Relaxed structures from a DFT study of these cases:
- an O vacancy with Mg in place of Hf beside it near the interface of amorphous HfO2 on amorphous In2O3
- an O vacancy near the interface of amorphous HfO2 on amorphous In2O3

They can include metastable forms and reference structures, such as a clean host or a free molecule. Learned potentials proposed many of the starting structures, and made any amorphous part.

A periodic cell (Hf39In52MgO157, charge +2), relaxed in HSE06:
249
Lattice="11 0 0 0 11 0 0 0 26.2338" pbc="T T T"
O 10.877 9.507 0.038
Hf 5.445 5.582 0.273
O 9.495 7.207 0.347
Hf 7.693 8.144 0.259
O 5.786 9.497 0.285
O 1.053 0.866 0.534
O 10.913 4.558 0.46
O 3.748 6.517 0.549
In 9.798 0.225 0.629
O 7.719 0.846 0.728
In 1.696 5.717 0.769
O 2.677 3.702 0.981
O 2.76 9.761 1.108
In 0.745 2.871 1.32
In 5.718 0.389 1.386
In 4.231 8.347 1.401
O 3.786 1.338 1.594
O 6.398 7.221 1.622
O 8.634 9.375 1.709
O 9.892 1.973 1.867
In 10.694 8.409 1.936
In 7.941 2.883 2.003
O 5.534 4.688 2.052
O 1.487 7.388 2.138
In 2.12 0.221 2.436
O 6.115 2.085 2.604
In 4.199 3.147 2.663
O 1.025 4.913 2.884
O 8.227 4.716 3.083
O 0.201 10.267 3.094
O 1.357 2.041 3.241
O 5.644 10.283 3.258
In 6.488 5.979 3.398
O 4.186 7.634 3.398
In 7.46 9.272 3.365
In 10.13 5.397 3.565
O 10.012 7.488 3.74
In 2.334 6.577 3.836
In 10.307 1.505 3.887
O 8.27 2.027 4.071
O 3.499 4.581 4.152
O 7.167 7.61 4.445
In 6.365 1.036 4.544
O 2.71 10.65 4.463
O 4.401 2.092 4.627
In 1.575 3.709 4.596
O 10.434 3.513 4.714
In 4.223 9.142 4.848
In 0.829 9.726 5.049
O 7.871 10.466 5.006
In 8.285 3.678 5.404
O 6.388 5.083 5.388
O 2.222 8.163 5.364
O 1.309 5.677 5.581
In 8.948 7.59 5.598
O 10.717 0.565 5.671
O 9.225 5.562 5.678
In 4.778 3.801 5.791
In 3.255 0.99 6.059
O 6.737 2.46 6.199
O 5.143 10.772 6.154
O 1.885 2.669 6.361
O 10.369 8.971 6.449
O 4.642 7.984 6.605
In 9.017 10.657 6.661
In 10.772 5.039 6.983
In 2.626 6.803 7.017
In 6.013 6.396 7.101
O 7.578 7.942 7.146
O 4.173 5.278 7.228
O 1.97 0.018 7.459
In 0.393 1.714 7.458
O 4.247 2.417 7.478
O 9.717 3.207 7.456
In 5.802 9.404 7.763
In 6.068 1.454 7.856
O 1.551 5.094 8.148
O 7.506 10.849 8.211
O 10.253 0.175 8.309
O 10.108 6.55 8.318
In 0.353 9.247 8.441
In 3.003 3.726 8.523
O 7.258 5.235 8.625
O 1.758 7.739 8.681
In 8.252 7.21 9.022
O 4.831 10.982 8.972
O 5.929 7.754 9.055
O 1.543 2.28 9.312
In 8.718 3.599 9.325
In 2.728 0.472 9.403
O 6.683 2.468 9.566
O 9.53 8.944 9.632
In 0.681 6.093 9.747
In 8.972 10.995 9.962
O 10.412 4.469 10.098
O 1.342 10.134 10.125
O 4.012 4.349 10.193
In 6.016 4.466 10.189
O 9.451 1.925 10.603
In 5.609 0.738 10.817
In 0.41 2.966 11.089
O 7.85 7.304 11.13
In 5.563 7.891 11.07
O 3.642 1.12 11.187
O 7.796 4.307 11.336
O 0.404 7.318 11.443
In 1.954 8.742 11.441
O 1.652 4.93 11.538
O 6.059 9.796 11.502
O 5.677 5.924 11.741
O 3.57 7.614 11.739
In 9.58 8.245 11.711
O 9.097 10.236 12.031
In 3.636 5.412 12.117
O 6.993 1.149 12.208
In 8.375 2.656 12.446
O 1.062 1.787 12.732
In 7.641 5.901 12.727
In 3.116 2.091 12.934
O 10.22 3.751 12.913
In 0.24 5.562 12.997
O 4.449 3.601 13.079
O 1.15 9.701 13.091
In 7.195 10.312 13.191
O 9.515 6.893 13.397
In 10.43 10.803 13.585
O 9.338 1.528 13.987
O 6.173 8.55 13.953
O 7.168 3.279 14.179
O 4.004 5.93 14.245
O 1.534 4.059 14.264
O 3.756 0.808 14.424
Hf 0.173 2.663 14.572
O 6.765 5.827 14.572
O 9.149 9.374 14.626
In 2.238 10.368 14.733
Hf 5.38 4.183 14.804
O 0.813 6.465 14.789
Mg 4.504 7.827 15.02
O 6.99 0.24 15.08
O 0.589 0.598 15.179
Hf 10.387 7.823 15.346
O 6.529 8.418 15.358
Hf 7.975 2.089 15.619
Hf 2.459 5.444 15.564
O 9.646 3.496 15.687
O 1.092 8.871 15.723
O 3.59 3.739 15.931
O 3.81 9.627 15.927
Hf 4.91 0.539 16.161
O 5.891 2.462 16.244
O 9.179 6.302 16.251
Hf 7.168 6.641 16.429
O 3.324 7.096 16.45
Hf 8.092 9.938 16.488
O 9.207 0.651 16.597
O 0.908 2.505 16.615
O 5.701 5.225 16.703
O 9.788 8.831 17.03
Hf 2.299 8.526 17.342
Hf 0.139 0.823 17.412
Hf 9.37 4.558 17.35
O 1.809 4.984 17.429
O 6.272 10.711 17.412
O 3.557 0.997 17.521
O 8.01 3.07 17.515
O 7.246 8.299 17.538
Hf 2.596 3.065 17.662
Hf 6.237 3.868 18.031
O 1.28 10.283 18.046
O 0.77 7.392 18.108
O 7.653 5.506 18.241
O 4.438 3.232 18.585
O 10.642 4.388 18.798
O 8.508 10.151 18.804
O 1.519 1.633 18.949
O 10.079 1.517 19.033
Hf 10.194 8.564 19.029
Hf 6.536 9.628 19.094
O 3.212 9.001 19.159
Hf 2.905 0.09 19.418
Hf 1.276 5.756 19.354
O 5.824 7.839 19.55
O 2.164 3.829 19.653
O 3.183 6.21 19.658
O 8.998 7.243 19.85
O 4.969 10.733 19.869
O 6.113 4.44 20.073
Hf 0.252 2.881 20.151
Hf 7.124 6.371 20.259
Hf 8.946 0.51 20.424
O 10.512 9.955 20.422
Hf 4.108 3.605 20.544
O 7.221 1.758 20.595
O 0.442 7.486 20.59
Hf 4.016 7.635 20.591
O 3.645 1.638 20.829
O 7.186 10.197 21.037
O 0.308 4.898 21.159
O 1.974 10.664 21.236
O 9.61 2.408 21.335
O 8.447 5.097 21.276
Hf 5.645 0.726 21.534
O 5.45 6.58 21.59
Hf 7.46 3.445 21.837
Hf 9.895 6.509 21.868
Hf 0.867 9.071 21.857
O 1.107 2.431 21.997
O 3.215 4.658 21.979
O 7.809 7.519 22.018
O 5.394 2.801 22.133
O 2.756 8.008 22.119
O 9.262 0.102 22.398
O 9.996 8.483 22.69
O 4.275 10.874 22.727
Hf 2.523 1.046 22.812
Hf 8.023 9.523 22.9
Hf 1.333 4.424 22.997
O 6.477 4.739 23.202
O 0.648 6.435 23.16
Hf 10.251 1.723 23.273
Hf 6.502 6.758 23.43
O 6.776 0.271 23.515
O 8.241 2.735 23.504
Hf 4.442 4.375 23.623
O 6.144 8.792 23.638
O 0.841 0.5 23.766
O 3.027 2.788 23.818
O 9.228 6.222 23.931
O 1.131 8.955 23.919
O 10.792 3.59 24.005
O 4.608 6.385 24.131
Hf 2.601 7.254 24.113
O 2.52 5.187 24.441
Hf 5.022 10.276 24.553
Hf 10.434 7.833 24.75
O 8.546 8.976 24.82
O 3.159 0.44 24.856
O 9.382 1.073 25.01
O 3.49 8.908 24.959
Hf 7.45 1.721 25.091
In 9.417 4.635 25.278
O 4.973 3.889 25.527
O 6.912 6.54 25.457
Hf 1.766 10.149 25.548
O 5.493 1.121 25.569
O 1.192 7.21 25.634
In 3.566 2.261 25.874
O 7.895 3.512 26.162

A periodic cell (Hf39In52MgO157, charge +2), relaxed in HSE06:
249
Lattice="11 0 0 0 11 0 0 0 26.2338" pbc="T T T"
O 10.89 9.512 0.04
Hf 5.455 5.599 0.305
O 9.507 7.214 0.336
Hf 7.704 8.165 0.263
O 5.812 9.505 0.257
O 10.961 4.562 0.441
O 1.067 0.866 0.546
In 9.824 0.242 0.628
O 3.769 6.552 0.558
O 7.739 0.855 0.721
In 1.718 5.735 0.774
O 2.702 3.714 0.989
O 2.785 9.745 1.118
In 5.732 0.399 1.372
In 0.766 2.891 1.365
In 4.286 8.363 1.464
O 3.788 1.332 1.585
O 6.405 7.249 1.642
O 8.642 9.371 1.71
O 9.909 1.98 1.87
In 7.957 2.891 2.016
In 10.688 8.403 1.961
O 5.526 4.701 2.072
O 1.474 7.365 2.165
In 2.129 0.204 2.451
O 6.116 2.094 2.59
In 4.191 3.142 2.669
O 1.021 4.87 2.887
O 8.251 4.749 3.005
O 0.199 10.251 3.102
O 5.635 10.256 3.196
O 1.366 2.017 3.262
In 6.523 5.956 3.417
O 4.179 7.624 3.44
In 7.446 9.24 3.357
In 10.135 5.376 3.59
O 9.997 7.47 3.756
In 10.299 1.476 3.892
In 2.329 6.548 3.861
O 8.264 2.036 4.064
O 3.482 4.566 4.167
In 6.344 1.012 4.513
O 7.155 7.598 4.467
O 2.683 10.61 4.467
O 4.367 2.068 4.603
In 1.566 3.68 4.629
O 10.431 3.48 4.713
In 4.2 9.107 4.911
O 7.871 10.48 4.943
In 0.809 9.688 5.074
O 6.393 5.051 5.387
O 2.211 8.127 5.392
In 8.308 3.613 5.478
O 1.281 5.644 5.594
In 8.929 7.544 5.627
O 10.691 0.526 5.676
O 9.22 5.516 5.68
In 4.779 3.771 5.78
In 3.214 0.959 6.048
O 5.1 10.735 6.117
O 6.696 2.433 6.167
O 1.825 2.626 6.401
O 10.335 8.93 6.457
In 8.984 10.618 6.636
O 4.619 7.948 6.679
In 10.753 4.982 7.011
In 5.996 6.345 7.107
In 2.598 6.766 7.053
O 4.155 5.236 7.229
O 7.547 7.862 7.173
O 4.218 2.382 7.43
O 9.653 3.139 7.418
O 1.914 10.961 7.445
In 0.348 1.612 7.497
In 6.011 1.371 7.777
In 5.778 9.338 7.853
O 7.425 10.787 8.061
O 1.536 5.053 8.162
O 10.067 6.478 8.338
O 10.142 0.11 8.357
In 2.962 3.652 8.493
In 0.277 9.21 8.491
O 7.241 5.164 8.596
O 1.687 7.693 8.69
O 4.772 10.952 8.919
In 8.215 7.145 9.062
O 5.947 7.713 9.175
O 1.541 2.187 9.329
In 8.685 3.472 9.315
In 2.712 0.365 9.397
O 6.632 2.398 9.514
O 9.5 8.845 9.679
In 0.636 6.042 9.762
O 10.414 4.336 10.011
In 8.708 10.81 9.993
O 4.013 4.186 10.177
In 6.007 4.466 10.156
O 1.322 10.063 10.152
O 9.334 1.788 10.609
In 5.674 0.821 10.734
O 6.79 10.04 10.861
In 0.393 2.895 11.08
O 3.684 0.874 11.206
O 7.886 7.189 11.181
In 5.715 7.994 11.226
O 7.788 4.213 11.298
O 1.63 4.885 11.497
O 0.386 7.266 11.481
In 1.971 8.677 11.464
O 3.609 7.557 11.639
O 5.688 5.863 11.727
In 9.562 8.202 11.772
In 3.635 5.352 11.996
O 9.137 10.19 12.147
O 6.726 1.267 12.44
In 8.359 2.567 12.412
O 1.117 1.785 12.733
In 7.648 5.763 12.74
In 3.193 1.946 12.869
O 10.223 3.713 12.876
O 4.462 3.496 13.042
In 0.25 5.538 13.001
O 1.212 9.665 13.131
In 7.127 10.334 13.103
O 5.846 8.721 13.218
O 9.487 6.826 13.456
In 10.471 10.77 13.627
O 9.347 1.517 13.974
O 3.988 5.789 14.117
O 7.277 3.514 14.204
O 1.483 4.134 14.292
O 3.789 0.757 14.442
Hf 0.215 2.659 14.539
O 6.575 6.096 14.517
Mg 4.937 7.515 14.527
Hf 5.324 4.151 14.749
O 0.875 6.554 14.73
O 9.262 9.371 14.734
In 2.268 10.322 14.773
O 7.07 0.227 15.077
O 0.643 0.621 15.188
Hf 10.39 7.785 15.376
Hf 7.986 2.113 15.549
Hf 2.482 5.527 15.522
O 9.692 3.423 15.696
O 1.017 8.912 15.836
O 3.605 3.781 15.913
O 6.674 8.484 15.867
Hf 4.904 0.576 16.195
O 5.909 2.476 16.159
O 9.214 6.12 16.166
O 3.428 7.227 16.192
O 3.709 9.838 16.215
Hf 7.254 6.529 16.387
Hf 8.178 10.04 16.531
O 9.291 0.671 16.59
O 0.973 2.558 16.606
O 5.797 5.165 16.652
O 9.506 8.529 17.101
O 6.66 8.266 17.317
Hf 2.424 8.551 17.3
Hf 0.226 0.879 17.413
Hf 9.425 4.473 17.352
O 1.892 5.087 17.421
O 6.338 10.806 17.426
O 8.027 3.021 17.503
O 3.615 1.143 17.589
Hf 2.638 3.139 17.658
Hf 6.295 3.867 18.046
O 0.816 7.432 18.124
O 1.316 10.314 18.078
O 7.709 5.505 18.233
O 4.475 3.341 18.585
O 10.714 4.411 18.792
O 8.474 10.111 18.76
O 10.107 1.541 19.02
O 1.543 1.69 18.955
Hf 10.25 8.543 19.039
O 3.306 9.045 19.143
Hf 6.474 9.754 19.136
Hf 2.914 0.142 19.411
Hf 1.321 5.805 19.356
O 3.232 6.28 19.643
O 5.956 7.903 19.552
O 2.205 3.883 19.654
O 9.034 7.252 19.854
O 4.976 10.822 19.913
O 6.173 4.462 20.088
Hf 0.286 2.918 20.161
Hf 7.169 6.39 20.294
Hf 8.975 0.536 20.415
O 10.504 9.977 20.41
O 7.241 1.792 20.584
Hf 4.135 3.645 20.552
O 0.471 7.52 20.606
Hf 4.064 7.692 20.593
O 3.653 1.699 20.847
O 7.21 10.248 21.031
O 0.342 4.927 21.164
O 1.985 10.702 21.22
O 9.633 2.423 21.323
O 8.503 5.115 21.286
Hf 5.679 0.788 21.598
O 5.486 6.627 21.571
Hf 7.495 3.474 21.834
Hf 9.936 6.528 21.89
Hf 0.887 9.116 21.867
O 1.131 2.467 21.999
O 3.247 4.699 21.985
O 7.843 7.534 22.032
O 2.782 8.047 22.098
O 5.427 2.834 22.157
O 9.275 0.131 22.386
O 10.022 8.514 22.698
O 4.282 10.903 22.727
Hf 2.537 1.075 22.816
Hf 8.049 9.546 22.898
Hf 1.361 4.442 23.007
O 6.501 4.782 23.184
O 0.687 6.459 23.163
Hf 10.265 1.75 23.276
Hf 6.517 6.793 23.446
O 6.787 0.305 23.497
O 8.256 2.75 23.499
Hf 4.468 4.402 23.634
O 6.157 8.828 23.607
O 0.846 0.517 23.738
O 3.045 2.815 23.82
O 9.265 6.246 23.94
O 1.157 8.979 23.92
O 10.803 3.619 23.993
O 4.619 6.419 24.103
Hf 2.617 7.276 24.107
O 2.546 5.209 24.453
Hf 5.03 10.288 24.556
Hf 10.456 7.862 24.765
O 8.549 8.994 24.815
O 3.161 0.458 24.86
O 3.51 8.93 24.942
O 9.399 1.086 25.004
Hf 7.47 1.749 25.101
In 9.444 4.665 25.298
O 4.995 3.916 25.533
O 6.914 6.558 25.466
O 5.508 1.142 25.559
O 1.221 7.239 25.638
Hf 1.793 10.15 25.575
In 3.58 2.277 25.88
O 7.92 3.525 26.159

A periodic cell (Hf39In52MgO157, charge +1, net moment 1 μB), relaxed in HSE06:
249
Lattice="11 0 0 0 11 0 0 0 26.2338" pbc="T T T"
O 10.886 9.517 0.051
Hf 5.415 5.621 0.264
O 9.495 7.224 0.348
Hf 7.69 8.175 0.259
O 5.806 9.522 0.263
O 10.924 4.567 0.449
O 1.057 0.875 0.546
In 9.807 0.239 0.629
O 3.729 6.572 0.558
O 7.725 0.859 0.727
In 1.686 5.738 0.795
O 2.674 3.722 0.989
O 2.773 9.756 1.129
In 5.714 0.414 1.37
In 0.742 2.892 1.353
In 4.277 8.375 1.464
O 3.771 1.347 1.586
O 6.37 7.28 1.643
O 8.629 9.38 1.713
O 9.892 1.98 1.87
In 7.94 2.897 2.005
O 5.493 4.726 2.046
In 10.67 8.412 1.961
O 1.454 7.38 2.178
In 2.113 0.218 2.453
O 6.097 2.111 2.589
In 4.175 3.163 2.659
O 1 4.885 2.888
O 8.219 4.751 3.019
O 0.181 10.264 3.109
O 5.613 10.271 3.198
O 1.345 2.029 3.26
In 6.484 5.971 3.402
O 4.164 7.634 3.445
In 7.421 9.25 3.35
In 10.11 5.383 3.584
O 9.979 7.474 3.754
In 10.28 1.481 3.891
In 2.312 6.562 3.868
O 8.245 2.041 4.06
O 3.461 4.584 4.163
In 6.324 1.025 4.51
O 7.139 7.605 4.458
O 2.666 10.623 4.468
O 4.344 2.088 4.598
In 1.545 3.691 4.625
O 10.409 3.489 4.704
In 4.184 9.123 4.908
O 7.854 10.486 4.938
In 0.795 9.704 5.08
O 6.368 5.071 5.382
O 2.194 8.14 5.396
In 8.283 3.631 5.461
O 1.262 5.653 5.598
In 8.912 7.551 5.618
O 10.673 0.538 5.679
O 9.207 5.524 5.684
In 4.758 3.79 5.778
In 3.196 0.978 6.047
O 5.084 10.758 6.109
O 6.675 2.452 6.16
O 1.802 2.638 6.397
O 10.319 8.938 6.454
In 8.967 10.624 6.633
O 4.609 7.969 6.67
In 10.735 4.987 7.021
In 5.981 6.361 7.115
In 2.579 6.776 7.055
O 4.138 5.254 7.229
O 7.543 7.873 7.169
O 4.201 2.401 7.426
O 9.639 3.145 7.421
O 1.899 10.978 7.442
In 0.329 1.622 7.504
In 5.994 1.387 7.771
In 5.767 9.355 7.846
O 7.405 10.801 8.044
O 1.524 5.062 8.165
O 10.061 6.485 8.344
O 10.122 0.115 8.357
In 2.946 3.661 8.505
In 0.255 9.213 8.497
O 7.229 5.171 8.597
O 1.669 7.702 8.683
O 4.75 10.963 8.909
In 8.209 7.15 9.06
O 5.927 7.711 9.143
O 1.522 2.196 9.33
In 8.675 3.469 9.33
In 2.695 0.379 9.402
O 6.619 2.404 9.507
O 9.486 8.85 9.682
In 0.63 6.046 9.775
O 10.41 4.335 10.007
In 8.693 10.815 10.004
O 1.308 10.072 10.147
O 4.001 4.187 10.183
In 5.996 4.466 10.16
O 9.32 1.791 10.621
In 5.66 0.82 10.728
O 6.781 10.045 10.824
In 0.377 2.898 11.101
O 3.671 0.906 11.204
O 7.866 7.199 11.171
In 5.687 7.988 11.187
O 7.776 4.209 11.303
O 1.616 4.891 11.506
O 0.373 7.279 11.479
In 1.956 8.685 11.465
O 3.581 7.541 11.562
O 5.676 5.871 11.713
In 9.543 8.2 11.789
In 3.627 5.361 12.013
O 9.116 10.193 12.147
O 6.716 1.255 12.425
In 8.338 2.568 12.443
O 1.118 1.788 12.746
In 7.638 5.769 12.74
In 3.194 1.968 12.887
O 10.216 3.703 12.875
In 0.237 5.53 13.018
O 4.461 3.522 13.056
O 5.776 8.747 13.142
O 1.216 9.686 13.122
In 7.099 10.327 13.109
O 9.48 6.791 13.434
In 10.463 10.771 13.626
O 9.347 1.519 13.993
O 3.98 5.827 14.12
O 7.259 3.465 14.211
O 1.478 4.121 14.303
O 3.8 0.762 14.445
O 6.574 6.041 14.515
Mg 4.997 7.535 14.533
Hf 0.201 2.656 14.563
O 0.868 6.536 14.747
O 9.263 9.337 14.691
Hf 5.345 4.169 14.77
In 2.282 10.336 14.773
O 7.045 0.232 15.072
O 0.63 0.604 15.193
Hf 10.431 7.82 15.403
Hf 2.491 5.524 15.537
Hf 7.994 2.093 15.599
O 6.683 8.448 15.573
O 9.681 3.48 15.695
O 1.109 8.889 15.795
O 3.599 3.775 15.914
Hf 4.918 0.559 16.21
O 5.916 2.485 16.205
O 9.19 6.257 16.237
O 3.729 9.832 16.222
O 3.445 7.187 16.266
Hf 7.204 6.639 16.426
Hf 8.123 9.944 16.492
O 9.243 0.662 16.598
O 0.94 2.525 16.62
O 5.763 5.209 16.672
O 9.762 8.77 17.094
Hf 2.443 8.543 17.314
Hf 0.177 0.838 17.417
Hf 9.398 4.538 17.351
O 1.869 5.059 17.423
O 6.327 10.761 17.432
O 8.033 3.061 17.517
O 3.613 1.136 17.592
O 7.196 8.301 17.584
Hf 2.62 3.111 17.655
Hf 6.276 3.889 18.033
O 0.83 7.422 18.133
O 1.316 10.3 18.082
O 7.682 5.52 18.26
O 4.455 3.352 18.581
O 10.684 4.415 18.792
O 8.517 10.159 18.826
O 10.096 1.543 19.032
O 1.529 1.665 18.96
Hf 10.274 8.582 19.056
Hf 6.534 9.692 19.128
O 3.264 9.013 19.192
Hf 1.312 5.794 19.349
Hf 2.916 0.122 19.407
O 5.866 7.893 19.622
O 2.181 3.862 19.653
O 3.23 6.228 19.675
O 9.049 7.262 19.861
O 4.984 10.8 19.874
O 6.158 4.463 20.09
Hf 0.274 2.911 20.15
Hf 7.159 6.397 20.269
Hf 8.967 0.534 20.422
O 10.54 9.994 20.448
Hf 4.122 3.657 20.542
O 7.238 1.789 20.597
O 0.487 7.528 20.624
Hf 4.043 7.654 20.629
O 3.661 1.691 20.833
O 7.189 10.241 21.055
O 0.329 4.937 21.164
O 2.008 10.692 21.24
O 9.627 2.439 21.333
O 8.472 5.132 21.3
Hf 5.654 0.776 21.545
O 5.478 6.575 21.618
Hf 7.481 3.474 21.838
Hf 9.921 6.545 21.876
Hf 0.893 9.118 21.887
O 1.122 2.465 22.002
O 3.228 4.69 21.991
O 7.83 7.555 22.02
O 5.413 2.841 22.144
O 2.78 8.027 22.155
O 9.265 0.134 22.401
O 10.016 8.518 22.708
O 4.291 10.909 22.73
Hf 2.535 1.075 22.812
Hf 8.034 9.552 22.906
Hf 1.343 4.453 23.003
O 6.508 4.752 23.234
O 0.642 6.453 23.193
Hf 10.262 1.75 23.271
Hf 6.549 6.768 23.446
O 6.789 0.289 23.527
O 8.253 2.744 23.5
Hf 4.463 4.398 23.626
O 6.156 8.805 23.64
O 0.846 0.509 23.737
O 3.042 2.812 23.824
O 9.209 6.255 23.936
O 1.15 8.971 23.945
O 10.796 3.619 24.001
Hf 2.621 7.274 24.147
O 4.645 6.398 24.171
O 2.539 5.21 24.445
Hf 5.035 10.293 24.554
Hf 10.443 7.855 24.766
O 8.552 9.003 24.828
O 3.157 0.456 24.86
O 9.399 1.092 25.012
O 3.508 8.933 24.966
Hf 7.464 1.738 25.092
In 9.418 4.662 25.282
O 4.967 3.914 25.538
O 6.923 6.553 25.485
O 5.495 1.151 25.563
Hf 1.786 10.157 25.577
O 1.201 7.23 25.654
In 3.563 2.281 25.877
O 7.907 3.52 26.157

A periodic cell (Hf39In52MgO157, charge +1, net moment 1 μB), relaxed in HSE06:
249
Lattice="11 0 0 0 11 0 0 0 26.2338" pbc="T T T"
O 10.881 9.511 0.047
Hf 5.408 5.618 0.263
O 9.49 7.219 0.345
Hf 7.685 8.166 0.256
O 5.8 9.517 0.262
O 10.921 4.56 0.442
O 1.05 0.871 0.542
In 9.803 0.234 0.628
O 3.722 6.569 0.553
O 7.721 0.85 0.722
In 1.679 5.736 0.801
O 2.667 3.719 0.988
O 2.768 9.756 1.124
In 0.736 2.886 1.347
In 5.709 0.412 1.367
In 4.267 8.371 1.464
O 3.765 1.346 1.584
O 6.36 7.273 1.637
O 8.622 9.374 1.711
O 9.882 1.979 1.868
In 7.933 2.902 2.004
O 5.485 4.725 2.046
In 10.664 8.412 1.961
O 1.452 7.386 2.175
In 2.105 0.217 2.449
O 6.091 2.111 2.583
In 4.166 3.164 2.658
O 0.99 4.894 2.886
O 8.213 4.763 3.001
O 0.174 10.265 3.104
O 5.607 10.276 3.199
O 1.337 2.032 3.255
In 7.415 9.257 3.35
In 6.479 5.973 3.402
O 4.155 7.641 3.449
In 10.098 5.388 3.585
O 9.975 7.481 3.758
In 10.27 1.49 3.89
In 2.302 6.57 3.871
O 8.235 2.055 4.063
O 3.452 4.59 4.162
In 6.315 1.033 4.51
O 7.132 7.61 4.454
O 2.657 10.63 4.467
O 4.339 2.096 4.598
In 1.535 3.699 4.621
O 10.399 3.496 4.701
In 4.176 9.131 4.913
O 7.843 10.496 4.938
In 0.783 9.712 5.078
O 6.36 5.077 5.385
O 2.185 8.15 5.398
In 8.278 3.632 5.478
O 1.254 5.662 5.599
In 8.9 7.559 5.621
O 10.658 0.545 5.675
O 9.196 5.532 5.683
In 4.746 3.799 5.779
In 3.183 0.987 6.047
O 5.071 10.766 6.115
O 6.665 2.455 6.164
O 1.789 2.642 6.387
O 10.305 8.949 6.455
In 8.951 10.634 6.636
O 4.598 7.976 6.681
In 10.726 5.006 7.024
In 5.973 6.368 7.121
In 2.571 6.789 7.059
O 4.13 5.264 7.232
O 7.529 7.881 7.171
O 4.185 2.413 7.43
O 9.624 3.163 7.422
O 1.884 10.99 7.442
In 0.317 1.637 7.498
In 5.978 1.396 7.775
In 5.749 9.36 7.865
O 7.388 10.808 8.054
O 1.517 5.076 8.165
O 10.104 0.135 8.354
O 10.044 6.495 8.353
In 2.945 3.682 8.521
In 0.243 9.233 8.491
O 7.219 5.185 8.607
O 1.655 7.721 8.684
O 4.731 10.975 8.915
In 8.191 7.172 9.071
O 5.927 7.726 9.169
O 1.506 2.218 9.324
In 8.661 3.487 9.334
In 2.679 0.407 9.402
O 6.603 2.418 9.51
O 9.476 8.871 9.682
In 0.624 6.056 9.776
O 10.401 4.347 10.012
In 8.673 10.829 10.006
O 1.288 10.102 10.139
O 3.987 4.221 10.2
In 5.98 4.484 10.17
O 9.305 1.803 10.623
In 5.637 0.833 10.73
O 6.75 10.046 10.835
In 0.36 2.906 11.101
O 3.651 0.959 11.201
O 7.866 7.234 11.19
In 5.665 8.01 11.23
O 7.768 4.221 11.307
In 1.938 8.704 11.439
O 1.623 4.914 11.519
O 0.369 7.293 11.467
O 3.561 7.565 11.536
O 5.679 5.899 11.715
In 9.554 8.223 11.792
In 3.633 5.423 12.052
O 9.088 10.205 12.151
O 6.7 1.259 12.418
In 8.322 2.572 12.448
O 1.11 1.805 12.739
In 7.649 5.796 12.723
In 3.179 2.041 12.881
O 10.205 3.718 12.884
In 0.244 5.539 13.021
O 4.447 3.593 13.063
O 1.178 9.69 13.099
In 7.064 10.329 13.102
O 5.692 8.795 13.194
O 9.511 6.819 13.443
In 10.429 10.764 13.639
O 9.344 1.52 13.992
O 7.233 3.379 14.21
O 4.019 5.923 14.178
O 1.49 4.114 14.301
O 3.766 0.827 14.441
O 6.7 5.921 14.536
Hf 0.192 2.659 14.557
O 9.24 9.32 14.696
In 2.275 10.363 14.717
Hf 5.376 4.198 14.771
O 0.888 6.534 14.754
Mg 4.745 7.891 14.805
O 7.034 0.217 15.073
O 0.618 0.602 15.181
Hf 10.435 7.807 15.395
Hf 2.51 5.507 15.535
Hf 7.991 2.078 15.608
O 6.641 8.412 15.584
O 9.673 3.474 15.699
O 1.118 8.905 15.768
O 3.611 3.769 15.911
O 3.84 9.677 15.958
Hf 4.936 0.539 16.156
O 5.914 2.459 16.223
O 9.21 6.262 16.258
Hf 7.199 6.61 16.404
O 3.424 7.149 16.368
Hf 8.123 9.922 16.486
O 9.242 0.64 16.595
O 0.941 2.511 16.612
O 5.745 5.199 16.687
O 9.79 8.784 17.086
Hf 2.404 8.546 17.308
Hf 0.177 0.825 17.404
Hf 9.394 4.532 17.356
O 1.867 5.025 17.42
O 6.306 10.722 17.418
O 3.592 1.023 17.529
O 8.031 3.047 17.523
Hf 2.625 3.093 17.635
O 7.235 8.284 17.579
Hf 6.265 3.859 18.027
O 0.845 7.416 18.116
O 1.321 10.293 18.069
O 7.676 5.498 18.255
O 4.459 3.251 18.581
O 10.686 4.4 18.791
O 8.516 10.15 18.823
O 1.546 1.653 18.947
O 10.108 1.525 19.028
Hf 10.264 8.57 19.051
Hf 6.537 9.676 19.119
O 3.276 9.014 19.159
Hf 1.318 5.775 19.339
Hf 2.926 0.111 19.408
O 2.19 3.848 19.643
O 5.864 7.878 19.602
O 3.229 6.217 19.672
O 9.043 7.247 19.853
O 4.989 10.787 19.876
Hf 0.282 2.895 20.143
O 6.136 4.449 20.077
Hf 7.153 6.38 20.255
Hf 8.969 0.524 20.419
O 10.539 9.979 20.44
Hf 4.123 3.63 20.537
O 7.24 1.776 20.595
O 0.482 7.513 20.607
Hf 4.044 7.647 20.615
O 3.656 1.668 20.841
O 7.192 10.227 21.051
O 0.333 4.921 21.154
O 2.005 10.672 21.235
O 9.633 2.424 21.326
O 8.466 5.116 21.287
Hf 5.66 0.758 21.549
O 5.473 6.572 21.606
Hf 7.477 3.461 21.835
Hf 9.917 6.53 21.868
Hf 0.891 9.098 21.879
O 1.125 2.45 21.996
O 3.229 4.669 21.982
O 7.827 7.54 22.013
O 5.414 2.823 22.14
O 2.778 8.015 22.142
O 9.267 0.12 22.397
O 10.012 8.502 22.699
O 4.289 10.892 22.728
Hf 2.537 1.06 22.809
Hf 8.034 9.538 22.899
Hf 1.343 4.44 22.994
O 6.502 4.743 23.222
O 0.643 6.444 23.177
Hf 10.263 1.737 23.267
Hf 6.541 6.76 23.438
O 6.787 0.279 23.52
O 8.253 2.735 23.494
Hf 4.459 4.388 23.622
O 6.155 8.796 23.635
O 0.846 0.5 23.739
O 3.041 2.799 23.821
O 9.211 6.242 23.93
O 1.145 8.96 23.939
O 10.796 3.608 23.992
Hf 2.616 7.264 24.139
O 4.639 6.39 24.16
O 2.538 5.2 24.433
Hf 5.032 10.282 24.555
Hf 10.438 7.845 24.762
O 8.549 8.992 24.823
O 3.156 0.448 24.859
O 9.397 1.083 25.008
O 3.502 8.924 24.96
Hf 7.462 1.729 25.089
In 9.417 4.648 25.274
O 4.962 3.91 25.536
O 6.916 6.547 25.478
O 5.493 1.144 25.557
O 1.194 7.215 25.646
Hf 1.78 10.151 25.57
In 3.559 2.276 25.875
O 7.904 3.511 26.15
